{"compound": "MgZrPtAg intermetallic", "space_group": "F-43m", "method": "r2SCAN+SOC", "density of states within about 0.2 eV of the Fermi level [states/eV per atom]": 0.633, "mean Fermi velocity [10⁵ m/s]": 4.167}
{"compound": "Ni3InAl2 intermetallic", "system": "(110)-oriented film, ~8 Å thick, indexed on the ordered crystal's axes", "method": "DFT (r2SCAN)", "density of states within about 0.2 eV of the Fermi level [states/eV per atom]": 0.464}
{"compound": "CeCoSb2", "space_group": "P4/nmm", "system": "(100) surface, 8.6 Å film", "method": "DFT-PBEsol", "remark": "doubtful", "density of states within about 0.2 eV of the Fermi level [states/eV per atom]": 1.273}
{"compound": "Y3FeAg", "system": "(010) film, about 8 Å thick (on the ordered crystal's own axes)", "method": "optPBE-vdW", "density of states within about 0.2 eV of the Fermi level [states/eV per atom]": 1.024}
{"compound": "CoPdSb2", "space_group": "P-3m1", "system": "(10-10) surface, 13.7 Å film", "method": "HISS", "density of states within about 0.2 eV of the Fermi level [states/eV per atom]": 0.406}
{"compound": "Ir4Ni intermetallic", "space_group": "R-3m", "system": "(0001) slab, t_film = 10.7 Å", "method": "MS-B86bl", "density of states within about 0.2 eV of the Fermi level [states/eV per atom]": 1.512}
{"compound": "HfTaSe2Te2", "space_group": "Cm", "method": "DFT (r2SCAN)", "density of states within about 0.2 eV of the Fermi level [states/eV per atom]": 0.434}
{"compound": "CrMoAs2 (chromium molybdenum arsenide)", "space_group": "Pmc21", "system": "(010) slab, t_film = 12.5 Å", "method": "v2-sregTM", "density of states within about 0.2 eV of the Fermi level [states/eV per atom]": 0.833}
{"compound": "LaYInGa intermetallic", "space_group": "F-43m", "system": "(110) slab, t_film = 7.9 Å", "method": "optB88-vdW", "density of states within about 0.2 eV of the Fermi level [states/eV per atom]": 1.259}
{"compound": "WMoIrAg intermetallic", "space_group": "Pmm2", "method": "DFT (r2SCAN)", "density of states within about 0.2 eV of the Fermi level [states/eV per atom]": 0.742}
{"compound": "Fe2Pt2Ni5 intermetallic", "space_group": "C2/m", "system": "(100) slab, t_film = 12.0 Å", "method": "r2SCAN+rVV10", "density of states within about 0.2 eV of the Fermi level [states/eV per atom]": 0.799, "spin polarisation near the Fermi level [%]": -63.41, "largest spin moment on one atom [μB]": 3.116}
{"compound": "TiPtCuAl intermetallic", "space_group": "F-43m", "system": "(110) slab, t_film = 10.8 Å", "method": "mTASK", "density of states within about 0.2 eV of the Fermi level [states/eV per atom]": 0.371}
{"compound": "SrMg2Pt intermetallic", "space_group": "Cmcm", "system": "(001) slab, t_film = 8.1 Å", "method": "v2-sregTM", "density of states within about 0.2 eV of the Fermi level [states/eV per atom]": 0.578}
{"compound": "YHf2N3 (yttrium hafnium nitride)", "space_group": "P-3m1", "method": "r2SCAN+SOC", "density of states within about 0.2 eV of the Fermi level [states/eV per atom]": 0.242}
{"compound": "Fe3Co intermetallic", "space_group": "P4/nmm", "system": "(100) slab, t_film = 4.2 Å", "method": "DFT (r2SCAN)", "density of states within about 0.2 eV of the Fermi level [states/eV per atom]": 0.764, "spin polarisation near the Fermi level [%]": -54.80, "largest spin moment on one atom [μB]": 3.244}
{"compound": "Hf3Au2CuAl3", "space_group": "P-62m", "system": "(10-10) surface, 17.5 Å film", "method": "hybrid DFT (HSE06)", "density of states within about 0.2 eV of the Fermi level [states/eV per atom]": 0.359}
{"compound": "Hf2CSb", "space_group": "R-3m", "system": "(11-20) surface, 10.1 Å film", "method": "DFT (r2SCAN)", "density of states within about 0.2 eV of the Fermi level [states/eV per atom]": 0.490}
{"compound": "Ta5Mo3 intermetallic", "space_group": "C2/m", "method": "DFT (LDA)", "density of states within about 0.2 eV of the Fermi level [states/eV per atom]": 0.795}
{"compound": "Sc5Ru4Au intermetallic", "space_group": "P4/mmm", "system": "(101) slab, t_film = 9.4 Å", "method": "DFT (r2SCAN)", "density of states within about 0.2 eV of the Fermi level [states/eV per atom]": 0.714}
{"compound": "Mg2LaZn2Sn2 intermetallic", "space_group": "R-3m", "method": "optPBE-vdW", "density of states within about 0.2 eV of the Fermi level [states/eV per atom]": 0.300}
{"compound": "In2SbSe", "space_group": "P4/mmm", "method": "r2SCAN+D4+SOC", "density of states within about 0.2 eV of the Fermi level [states/eV per atom]": 0.301, "mean Fermi velocity [10⁵ m/s]": 9.754}
{"compound": "TiRh2", "space_group": "Pnma", "system": "(010) surface, 8.2 Å film", "method": "DFT-PBEsol", "density of states within about 0.2 eV of the Fermi level [states/eV per atom]": 0.804}
{"compound": "CaScAu4", "system": "(110) film, about 10 Å thick, with Ag for the outermost Au", "method": "hybrid DFT (HSE06)", "density of states within about 0.2 eV of the Fermi level [states/eV per atom]": 0.464}
{"compound": "Ta3Mo3C4 (tantalum molybdenum carbide)", "space_group": "P4mm", "system": "(110) slab, t_film = 6.6 Å", "method": "DFT-PBEsol", "density of states within about 0.2 eV of the Fermi level [states/eV per atom]": 0.545}